| crystal | case | functional | remark | core-level I 3d5/2 binding-energy shift (relative to I bonded to Hf in gaseous HfI4) [eV] | initial-state part of the I 3d5/2 shift (relative to I bonded to Hf in gaseous HfI4) [eV] | final-state (screening) part of the I 3d5/2 shift (relative to I bonded to Hf in gaseous HfI4) [eV] |
|---|---|---|---|---|---|---|
| hydroxylated monoclinic HfO2(-111), with 2.3 terminal OH and 2.3 bridging OH per nm² | I atom (in HfI3; bonded to Hf) of the adsorbed product of the step O-H* + HfI4 → O-HfI3* + HI, coverage 0.76 per nm² | r2SCAN ΔSCF on r2SCAN+rVV10 geometries | not checked against measurements; the product may have lower forms | -2.25 | -1.45 | -0.80 |